Calculated properties

We ran vdW-DF on Zn(In) (next to 3 P and 1 Sb) in In₂Al₄P₃Sb₃ (P3m1) (site fraction 1/8) (remark: doubtful) and found that its net spin magnetization integrated over the cell is 0.000 μB and its largest on-site spin moment is 0.000 μB.
When a (112̄0)-oriented Ag₂Al₇ surface (P3̄1m) (10.2 Å thick film) is calculated with MGGAC, the theoretical band gap E_g is 0.00 eV.
We ran PBEsol on MgZnTe2 (Pnma) and found that its cell volume per atom is 35.7 A^3/atom.
When MnFe3Co10 (Pm) is calculated with HSE06, the net magnetic moment μ is 2.16 Bohr magnetons per atom.
We ran PBEsol+DMFT on FeCo₃Pt₄ (I4/mmm) and found that its largest lasting magnetic moment of any d shell in the paramagnetic regime is 2.796 μB and its largest instantaneous d-shell moment m_inst is 2.985 μB.
We ran MS1 on P(Se) in Zr₅Pb₃Se (P6₃/mcm) (site fraction 1/4) and found that its density of states within about 0.4 eV of the Fermi energy is 0.487 states/eV per atom.
We ran DD-r²SCANH on Ga₈Se₃S₅ (P3m1) and found that its theoretical largest energy gap near the Fermi level is 2.612 eV and its theoretical HOMO-LUMO energy gap ΔE_HL is 2.612 eV.
When YbZn2As2 (P-3m1) is calculated with vdW-DF-cx (remark: doubtful), the density of states within about 0.4 eV of the Fermi energy is 0.020 states/eV per atom.
When a (001)-oriented V₂Pt surface (Fmmm) (5.9 Å thick film) is calculated with LDA, the theoretical band gap E_g is 0.00 eV.
When the (001) surface of ScGe3 (Cmcm) (9.5 Å film) is calculated with r²SCAN, the density of states within about 0.2 eV of the Fermi energy is 0.458 states/eV per atom.
When Zn(Ga) in ScIrGa (Pnma) (site fraction 1/8) is calculated with r²SCAN, the density of states within about 0.4 eV of the Fermi energy is 0.513 states/eV per atom.
We ran r²SCAN on the (0001) surface of Pd3AuSb8 (R-3) (7.5 Å film) and found that its average nearest-neighbor distance is 2.735 Å, its slab thickness d between the centres of the outermost atoms is 6.794 Å and its minimum interatomic distance is 2.646 Å.
We ran HSE06 on Cs₂AgIrCl₆ (Fm3̄m) and found that its a is 10.31 Å, its volumetric mass density is 4.723 g/cm³, its average nearest-neighbor distance is 2.667 Å and its minimum interatomic distance is 2.369 Å.
We ran r²SCAN on Mg3Sc4 (Fmmm) and found that its volumetric mass density is 2.518 g/cm³, its average nearest-neighbor distance is 3.199 Å and its mean bond length at the Sc site for 12-fold coordination is 3.244 Å.
When neutral V(Sr) (9-fold site) in Sr₅Ge₂Sb (Fmmm) (32-atom cell, chemical potentials of the pure elements) is calculated with r²SCAN+SOC (remark: doubtful: it includes the strain energy of another functional's geometry), the E_form is 1.70 eV.
We ran MACE-MPA-0 (machine-learned potential) on W(Zn) (site 1 of 2) in 4H-zinc sulfide (site fraction 1/16) and found that its ΔE_sub is 4.13 eV.
When a neutral Ca vacancy (13-fold site) in Ca2Pd3Sn2 (R3m) (28-atom cell) is calculated with PBEsol (remark: doubtful: the cell, or its vacuum, may be too small for this result), the density of states within about 0.4 eV of the Fermi energy is 0.548 states/eV per atom.
We ran LDA on NaLaSe2 (R-3m) and found that its cell volume per atom is 26.6 A^3/atom.
When Ti(Ta) in ScTa₂Al₄ (I4/mmm) (site fraction 1/8) is calculated with r²SCAN, the a is 6.754 Å, the c lattice constant is 5.407 Å, the mean distance between the dopant and its 10 nearest neighbours is 2.768 Å and the relative variation of the volume per atom is -0.178 %.
We ran r²SCAN on neutral V(Al) (site 4 of 4) in Ga₃Al₅As₈ (Cm) (32-atom cell, chemical potentials of the pure elements) and found that its E_form is 4.43 eV.
We ran LDA on a neutral Ca vacancy in CaMn2NAs (Cmcm) (30-atom cell, from the pure elements) (remark: doubtful: it includes the strain energy of another functional's geometry) and found that its E_form is 4.46 eV.
When Rh₂InSn (I4/mmm) is calculated with MACE-MPA-0 (machine-learned potential) (remark: doubtful: it relaxed to a cell whose proportions differ from the given one's by over 8%), the bulk elastic modulus is 124 GPa.
When Hf₂MnRh (P4/mmm) is calculated with optB88-vdW (remark: doubtful: it includes the strain energy of another functional's geometry), the ΔE_f is -0.62 eV per atom.
When the (10-10) surface of Ru2Ir2CuAl3 (R-3m) (6.1 Å film) is calculated with PET-OMat-S (machine-learned potential), the γ_surf is 2.43 J/m².